Computed values

According to rev-vdW-DF2//r2SCAN+rVV10, the reaction SiMe3(NMe2) → SiMe3* + NMe2* (dissociative adsorption) on bare rutile TiO2(110) (1.15 nm² cell) (remark: not checked against measurements; sensitive to the slab's thickness) has an adsorption energy of the reactant before it reacts (negative values mean binding) of -0.92 eV and a ΔE_rxn from the separated reactants to the product of -1.77 eV. According to RPBE + transition-state theory with r2SCAN vibrations, LuSi (Cmcm) (0.2 at% Lu above stoichiometry) (remark: the same calculation in r2SCAN missed its lab check on diffusion in compounds; a lower path may exist) has an Arrhenius activation energy of the a-axis mass-transport diffusion coefficient of complete formula units (not a tracer coefficient) at 300 °C of 4.06 eV, a log10[Df.u. (cm² s⁻¹)] for net mass transport, not tracer diffusion, at 100 °C, ∥ a of -56.3, a log10[Df.u. (cm² s⁻¹)] for net mass transport, not tracer diffusion, at 300 °C, ∥ a of -37.1 and a log10[Df.u. (cm² s⁻¹)] for net mass transport, not tracer diffusion, at 400 °C, ∥ a of -31.8. According to RPBE//rev-vdW-DF2, the SiHOCH(CH2N(CH3)2)(CH3) adsorbate on the Ni(111) slab (remark: the same calculation in rev-vdW-DF2 missed its lab check) has an E_f vs. CH4(g), NH3(g), H2O(g), SiH4(g) and H2(g) of 4.72 eV. At the ωB97M-V/SMD//B3LYP-D4 level, the aqueous-phase hydrolysis of the Ga-N linkage by H3O⁺ in the Ga(OH)2(H2O)-NHGa(OH)2(H2O) cluster representing GaN (hydrolytic pathway, 1 M etchant, 3 added explicit waters) (remark: this method missed its lab check; includes the metal's uptake of water; the metal may hold too few waters; forms with a further bridge, which can be much lower, were left out) shows a ΔG(separated reactants → reactant complex) at 25 °C of -25.3 kJ/mol, a free energy barrier to Ga–N bond breaking measured from the isolated reactants at 25 °C of 39.5 kJ/mol and a Gibbs free energy of the product complex relative to the separated reactants at 25 °C of -44.0 kJ/mol. According to r2SCAN+rVV10, the reaction Si-CH3 + HF → Si-F + CH4 of one molecule with one Si-CH3 bond in Si22C22O33H66 supercell representing low-k OSG (SiCOH) with one terminal methyl per Si (at one 1.85 Å bond picked for a low product, with the attacked Si bonded to 3 O and 1 C, and the leaving C to 3 H and 1 Si at angles of 110°, 110° and 113° to the bond, in the product) (remark: the glass is a bond-switching model) has an attacked-Si Bader charge of 3.27 e and a Bader effective charge of the F atom originating from the molecule of -0.86 e. According to DFT-r2SCAN, a Ga atom (bonded to 4 O; 2.82 Å from the defect) at interstitial H (charge +1; as a hydroxyl; nearest metals Ga at 2.4 Å, Ga at 2.7 Å, Zn at 2.7 Å, Ga at 2.8 Å and Ga at 3.2 Å) in amorphous InGaZnO4 (remark: such values missed their lab check; a learned potential made the glass; includes a lasting rearrangement of the glass) has a gallium-71 quadrupolar coupling C_Q of 21.7 MHz and a quadrupole asymmetry parameter η of 0.60. According to DFT-r2SCAN, Ru on Zr's site in ZrO2 (Pca21) has a Q_Bader(Ru), q = +4 of 2.46 e, a Q_Bader(Ru), q = +3 of 2.37 e, a Q_Bader(Ru), q = +2 of 2.24 e, a Q_Bader(Ru), q = +1 of 2.15 e, a Q_Bader(Ru), q = 0 of 1.88 e and a Q_Bader(Ru), q = -1 of 1.56 e. At the r2SCAN+rVV10 level, the reaction [C6H4N3]* + HfCp(NMe2)3 → NMe2* + [C6H4N3]Hf(C5H5)(NMe2)2 (HfCp(NMe2)3 = (cyclopentadienyl)tris(dimethylamido)hafnium) at a full inhibitor layer of benzotriazole (bound by benzotriazole + OH* → C6H4N3* + H2O; 2.1 per nm²), less one molecule per cell, on amorphous SiO2 surface with an OH density of 4.1 nm⁻² (1.45 nm² of surface per supercell) (remark: not checked against measurements; an unconfirmed saddle; one patch of a glass that a learned potential made; the reference layer relaxed to a lower form; the slab has a lower form) shows an ETS − E(separated reactants) of -0.29 eV and a ΔE‡ (from the adsorbed state) of 0.67 eV. At the PBE0-D3(BJ)/SMD//B3LYP-D4 level, the aqueous cleavage of the Si-O bond of SiF3-OSi(OH)3 (a cluster model of SiO2) by H2PO4⁻ (3 further explicit waters, etchant at 1 mol/L, associative path) (remark: this method missed its lab check) shows an activation free energy at 25 °C (largest rise from the reactants or any earlier minimum) of 41.5 kJ/mol and a base-10 logarithm of the per-bond Eyring rate in s⁻¹ at 25 °C and an etchant concentration of 1 mol L⁻¹ of 5.5. According to BEEF-vdW on rev-vdW-DF2 geometries, an ordered monolayer of the thiol C18H38S (R-SH → RS* + ½ H2, R = octadecyl) on bare Ir(111) (3.93 molecules per nm², 1 per cell) (remark: this kind of calculation missed its lab check; such changes were mostly too negative) has a ΔWF upon coating of -1.84 eV. According to optB88-vdW//rev-vdW-DF2, the step in which adsorbed CCCHO and adsorbed O react to give adsorbed CCCO and adsorbed OH on Cu(111) (remark: the same calculation in rev-vdW-DF2 missed its lab check) has a reaction barrier referenced to the separately adsorbed reactants of 0.85 eV. According to DFT-r2SCAN, amorphous Ta4N with one added Mo atom (initial guess: largest voids, structure relaxed, mean across sites) (remark: this method missed its lab check; a learned potential made the glass; other atoms move most in some hops; single hops understate the barrier to diffusion) has a lowest hopping barrier (single jump) of 2.05 eV and a dissolution energy at the saddle point of the lowest-barrier hop, relative to bulk Mo of 2.49 eV. According to r2SCAN-D4//ωB97X-D3(BJ), the gas-phase ion-pair formation e⁻ + InMe(Me-amd) → In(Me-amd)⁺ + CH3⁻ + e⁻ (Me-amd: N,N'-dimethylacetamidinato) (remark: not checked against measurements) has a 0 K thermochemical threshold energy of 7.88 eV. At the DFT-r2SCAN level, CsCl-type RuGa (remark: not checked against measurements) shows a closed hole pocket share of the Fermi surface area of 70 % and an open-sheet share of the Fermi surface area of 30 %. At the a mean-field microkinetic model on r2SCAN+rVV10//rev-vdW-DF2 (worse than guessing on published processes) level, thermal ALD of TiSi2 on Si-terminated C54-TiSi2(111) from TiCpCl3, then Si2H6 (doses: 10 Pa for 2 s then 100 Pa for 10 s, with 5 s purges) (remark: this model missed its lab check; the model has no sink for the precursor's carbon, so any that stays limits growth; saturation is unsure, as dense layers rebuild the surface; no growth of TiSi2, with solid SiC favoured; that may be false, as this functional puts deposition too far uphill) shows a net Si gain per ALD cycle at a substrate temperature of 100 °C of 0.00 atoms/nm², a net Ti gain per ALD cycle at a substrate temperature of 100 °C of 0.00 atoms/nm², a net Si gain per ALD cycle at a substrate temperature of 200 °C of 0.00 atoms/nm² and a net Ti gain per ALD cycle at a substrate temperature of 200 °C of 0.00 atoms/nm². According to DFT-r2SCAN, a regular Si atom (as a self-trapping site) near the interface of monoclinic HfO2(001) on amorphous SiO2 (4-coordinated site (all O) in amorphous SiO2, 0.6 Å away from interface 1) (remark: one site in one model; the carrier is trapped on other atoms nearby; the same calculation in HSE06 missed its lab check) has a +2/0 transition energy with respect to the valence-band top of monoclinic HfO2 of 0.35 eV. At the B3LYP-D4/C-PCM level, aqueous Si(OH)2-CH2 in the ring Si(OH)2CH2(SiH2CH2)2 (starting species, no attack yet on the dash-marked bond) shows a Si(central)–C(leaving) bond length of 1.851 angstrom. At the DFT-HSE06 level, a vacant Si site near the interface between a pseudomorphic Si0.5Ge0.5 layer and its Si(001) substrate (depth in Si0.5Ge0.5 = 7.7 Å relative to interface 1, first-shell neighbours 2×Ge, 2×Si) (remark: one site in one model; this method missed its lab check) shows an isotropic Si-29 hyperfine coupling constant of the atom with the largest spin density, charge state -1 of -423.0 MHz. At the rev-vdW-DF2 level, the reaction Al(CH3)3* → Al(CH3)2* + CH3* on Al/Ni-terminated NiAl(110) precovered with 1.2 iPr-amd per nm² (1.64 nm² cell, iPr-amd: N,N'-diisopropylacetamidinate) (remark: the saddle has no imaginary mode on a rigid slab) shows an aluminum-carbon distance in the activated complex (bond being broken) of 3.06 angstrom, a net Bader charge on the adsorbate in the activated complex of 0.09 e and an E_ZPE(TS) − E_ZPE(IS) of -0.03 eV. At the optB88-vdW//rev-vdW-DF2 level, the reaction Mo(cyclo[CCHCHCHCHCH])* → Mo* + cyclo[CCHCHCHCHCH]* on Si-terminated tetragonal MoSi2(112) (remark: the same calculation in rev-vdW-DF2 missed its lab check; DFT didn't follow the whole path) shows an activation energy from the adsorbed reactant of 1.62 eV. According to DFT-r2SCAN, Mn_Ru at the ISF on the (111) plane in Ru (Fm-3m) has a manganese Bader net charge at the nearest site to the fault plane of 0.69 e, a distance between manganese and its closest atom, for Mn on the site nearest the fault plane of 2.624 angstrom, a Bader charge on Mn in the bulk-like region far from the fault of 0.71 e, a nearest-neighbor distance of Mn far from the fault of 2.693 angstrom and a ΔV_rel at a site remote from the fault plane of 0.0 Å3. According to LAK on r2SCAN geometries, a Zn atom (bonded to 4 O; 3.23 Å from the defect) at an O vacancy holding one H (charge +1; as H on metal; the missing O was bonded to 1 In, 1 Ga and 1 Zn; nearest metals Ga at 1.8 Å, In at 2.1 Å, Zn at 2.4 Å, In at 3.2 Å and Zn at 3.3 Å) in amorphous InGaZnO_x (In/Ga/Zn molar ratio 4/2/3) (remark: such values missed their lab check; a learned potential made the glass) has a ⁶⁷Zn quadrupole coupling constant (C_Q) of -21.8 MHz. At the DFT-r2SCAN level, zinc-vacancy-assisted migration of zinc-site indium in ZnO (path: the lowest for long-range travel within one plane, charge -1) (remark: a rival form or path lies close; not checked against measurements) shows a lowest eigenvalue of the saddle-point elastic dipole tensor relative to the orientation-averaged ground state (positive for lattice expansion) of -1.8 eV, a middle principal value of the elastic dipole difference between the transition state and the orientational average of the ground state, positive for expansion of 0.7 eV and a largest principal value of the saddle-point elastic dipole tensor relative to the orientationally averaged ground-state dipole tensor (positive for lattice expansion) of 7.2 eV. According to r2SCAN+rVV10, the band of the N-H stretch of hydrogen-bonded NH bonded to three Al (one mode per cell) at the reacting site after the step N-H* + MoO2Cl2 → N-MoO2Cl* + HCl on AlN(10-10) with all Al on-top sites singly occupied by NH2 and all N on-top sites by H (computational cell 0.9 nm² in area) (remark: the product may have lower forms) has a harmonic normal-mode frequency of 3202 1/cm and a harmonic wavenumber after deuteration (H → D) of 2339 1/cm. At the DFT-HSE06 level, C on O's site in HfO2 (Pca21) (in its lowest form at each charge) (remark: the supercell may bias an open shell's anisotropy; not checked against measurements) shows a CTL (-1/-2) referenced to the valence band edge, cell volume changed hydrostatically by -1.5% of 3.163 eV, a defect level E(-1/-2) − Ev, uniaxially stressed along [100] to -1% strain of 3.048 eV and a defect level E(-1/-2) − Ev, uniaxially stressed along [100] to +1% strain of 3.144 eV. At the transition-state theory on r2SCAN+rVV10 level, bis(tert-butylimido)bis(dimethylamido)molybdenum adsorbed on a full inhibitor layer of butylphosphonic acid (bound by BuPO3H2 → PC4H10O3* + ½ H2; 5.6 per nm²), less one molecule per cell, on bare (100) face of TiN (1.78 nm² of surface per supercell) (remark: not checked against measurements; with estimated vibrations) shows a log10 of the molecular desorption rate constant in s⁻¹ at 150 °C of 12.5. According to DFT-r2SCAN, a Zn atom (bonded to 5 O at 1.99 to 2.17 Å) in a-GaZnO (Ga:Zn = 2:1) (defect-free, melt-quenched sample 2) (remark: such values missed their lab check; a learned potential made the glass; the sign means little, as η is near 1) has a ⁶⁷Zn quadrupole coupling constant (C_Q) of -15.4 MHz and a quadrupole asymmetry parameter η of 0.91. According to HSE06 (relaxed in HSE06), fluorine incorporated in place of oxygen in an amorphous oxide of In, Ga and Zn in the atomic ratio 2:3:1 (O site, d(O–Ga) = 1.94, 2.06 Å and d(O–In) = 2.23, 2.37 Å in the defect-free cell, EF = E_CBM, chemical potentials from ½F2 and ½O2) (remark: a learned potential made the glass; not checked against measurements; one site in one model) has an E^f (q = +1) of -0.77 eV and an E^f (q = -1) of 0.76 eV. According to rev-vdW-DF2, Hf(NH)Cl* → Hf(NH)* + Cl* on Hf/N-terminated HfN(100) (remark: the program warned about an electronic state) has a hafnium-chlorine distance in the activated complex (bond being broken) of 3.92 angstrom, a magnitude of the imaginary frequency at the transition state in the rigid-slab approximation of 48 1/cm, a net Bader charge on the adsorbate in the activated complex of -0.87 e and an E_ZPE(TS) − E_ZPE(IS) of -0.02 eV. According to scalar-relativistic r2SCAN, the isolated neutral Ru–Sn diatomic system (lowest-energy spin-unrestricted solution found) has an expectation value of S² at a separation of 1.4 Å of 0.00, an expectation value of S² at a separation of 1.5 Å of 0.19, an expectation value of S² at a separation of 1.6 Å of 0.30, an expectation value of S² at a separation of 1.8 Å of 2.03, an expectation value of S² at a separation of 2 Å of 2.05 and an expectation value of S² at a separation of 2.2 Å of 2.15. According to PBEsol on rescaled r2SCAN geometries, a free-standing 0.71 nm thick (111) film of Al3Sc (Pm-3m) (3 atomic layers, with 3.5 N atoms/nm² adsorbed in an ordered layer on the top face) (remark: this method missed its lab check on elements' work functions) has a WF (avg. of top and bottom faces) of 4.49 eV. At the r2SCAN ΔSCF on r2SCAN+rVV10 geometries level, a C atom (bonded to H, 2 C and Zr; one of 5 alike) of intact adsorbed ZrCp(NMe2)3 on bare RuAl(110) (coverage 1.00 per nm²) (remark: not checked against measurements) shows an initial-state part of the C 1s shift (relative to C bonded to H, 2 C and Zr in gaseous ZrCp(NMe2)3, after adding the adsorbate-free surface's work function) of 1.50 eV.